Crystal  Symmetry  Functional  Result
C₆HF₃N₄  P2₁2₁2₁, orthorhombic  r2SCAN+rVV10  2p orbital population per F atom (occupied states) 5.2; occupied F 2p band center relative to the valence band maximum -5.53 eV
strontium lanthanum tin oxide (SrLa₂SnO₆)  R3, rhombohedral  r²SCAN  energy above the hull (EAH) 75 meV/atom; cohesive energy 6.00 eV per atom; theoretical density 6.13 g/cm³; energy of formation including the spin-orbit interaction -3.005 eV per atom